Calculated properties

La2BiSbO4Se2 (Amm2)
functional: r²SCAN
shear modulus of elasticity: 43 GPa
modulus of elasticity in tension: 110 GPa

TiTa2Nb3Sn2 (C2)
functional: r²SCAN
K0: 166 GPa

Cu3Pd2PtO6 (Pmna), temperature: 300
functional: Boltzmann equation in r2SCAN
average phonon broadening relative to mode frequency at 300 K from the BTE with the r2SCAN functional: 0.54 %
relative coherence contribution to the lattice thermal conductivity at 300 K (BTE, r2SCAN): 1.05 %

Cu8GeTeS5 (Pmn21)
functional: r²SCAN
ΔEf: -0.21 eV atom⁻¹

CaZr(AsO4)2 (I-4m2)
functional: an optimally tuned hybrid with spin-orbit coupling
calculated band gap: 6.85 eV

Lu3Ga2Al3O12 garnet
functional: HSE
calculated band gap: 6.25 eV

ZnGeN2 (Pna21), temperature: 300
functional: Boltzmann equation in PET-MAD, on a structure that the potential relaxed and DFT didn't
relative weight of the Wigner coherence term in κ_lat at 300 K (BTE with an ML interatomic potential): 0.37 %
four-phonon scattering rate normalized to the total rate for heat-carrying phonons at 300 K (BTE with MLP force constants): 3.7 %
phonon MFP at 50% of cumulative κL at 300 K from the Boltzmann transport equation with an MLIP: 453.9 nm
κph(300 K) along a from Boltzmann transport with a machine-learned force field: 67.72 W m⁻¹ K⁻¹
phononic thermal conductivity κph parallel to the crystallographic b axis at 300 K from the BTE with a machine learning potential (MLP): 63.80 W m⁻¹ K⁻¹
lattice contribution to the c-axis thermal conductivity at 300 K from Boltzmann transport theory with a machine learning potential (MLP): 70.44 W m⁻¹ K⁻¹

RhBe2 (I4/mmm)
functional: r²SCAN
ΔEf: -0.54 eV atom⁻¹

ordered GaAs0.875P0.125 (F-43m)
functional: HSE
calculated band gap: 1.50 eV

ThPtSi3 (I4mm), (101) facet
functional: r²SCAN
γ_surf: 1.29 J/m²

BN (Amm2)
functional: r²SCAN
calculated band gap: 1.22 eV
measured: BN (hexagonal, P63/mmc): band gap = 5.8 eV (direct)

NbW3 (Pm-3n), (211) facet
functional: r²SCAN
γ_surf: 3.20 J/m²